## Mg3Pd3In2 (Immm)
r2SCAN results
plasma frequency ωp: 5.52 eV
vF,rms: 7.89 ×10⁵ m/s
product of electrical resistivity ρ and carrier mean free path λ: 14.8 ×10⁻¹⁶ Ω m²
minimum plasma frequency: 4.67 eV
maximum Drude plasma frequency: 6.29 eV
ρ0λ along the best axis: 10.9 ×10⁻¹⁶ Ω m²

## Co4PtAl5 (P4/mmm)
r2SCAN results
plasma frequency ωp: 4.08 eV
vF,rms: 5.46 ×10⁵ m/s
product of electrical resistivity ρ and carrier mean free path λ: 17.4 ×10⁻¹⁶ Ω m²
minimum plasma frequency: 4.03 eV
maximum Drude plasma frequency: 4.11 eV
ρ0λ along the best axis: 17.2 ×10⁻¹⁶ Ω m²

## LaPd2 (Cmcm)
r2SCAN results
plasma frequency ωp: 3.54 eV
vF,rms: 5.00 ×10⁵ m/s
product of electrical resistivity ρ and carrier mean free path λ: 21.6 ×10⁻¹⁶ Ω m²
minimum plasma frequency: 2.81 eV
maximum Drude plasma frequency: 4.23 eV
ρ0λ along the best axis: 16.1 ×10⁻¹⁶ Ω m²

## Y2ZnAl (Fm-3m)
r2SCAN results
plasma frequency ωp: 3.48 eV
vF,rms: 4.32 ×10⁵ m/s
product of electrical resistivity ρ and carrier mean free path λ: 19.0 ×10⁻¹⁶ Ω m²

## ScRuIn (Cmcm)
r2SCAN results
plasma frequency ωp: 1.82 eV
vF,rms: 3.45 ×10⁵ m/s
product of electrical resistivity ρ and carrier mean free path λ: 60.8 ×10⁻¹⁶ Ω m²
minimum plasma frequency: 1.58 eV
maximum Drude plasma frequency: 2.02 eV
ρ0λ along the best axis: 55.7 ×10⁻¹⁶ Ω m²

## ScMgGa2 (P4/mmm)
r2SCAN results
plasma frequency ωp: 5.51 eV
vF,rms: 8.72 ×10⁵ m/s
product of electrical resistivity ρ and carrier mean free path λ: 14.7 ×10⁻¹⁶ Ω m²
minimum plasma frequency: 5.46 eV
maximum Drude plasma frequency: 5.61 eV
ρ0λ along the best axis: 13.6 ×10⁻¹⁶ Ω m²

## SrY4Al5 (P4/mmm)
r2SCAN results
plasma frequency ωp: 3.30 eV
vF,rms: 5.08 ×10⁵ m/s
product of electrical resistivity ρ and carrier mean free path λ: 25.5 ×10⁻¹⁶ Ω m²
minimum plasma frequency: 2.30 eV
maximum Drude plasma frequency: 3.70 eV
ρ0λ along the best axis: 19.8 ×10⁻¹⁶ Ω m²

## Sc5RuIn4 (P4/mmm)
r2SCAN results
plasma frequency ωp: 3.48 eV
vF,rms: 4.26 ×10⁵ m/s
product of electrical resistivity ρ and carrier mean free path λ: 20.2 ×10⁻¹⁶ Ω m²
minimum plasma frequency: 3.06 eV
maximum Drude plasma frequency: 3.67 eV
ρ0λ along the best axis: 19.1 ×10⁻¹⁶ Ω m²